First-principles data

Formula	Space group	System	Method	Lowest zone-centre optic mode frequency (negative when imaginary) [cm⁻¹]
Cu₄Mo	R-3m	lattice fixed to that of MoPd₄	PBEsol	50.49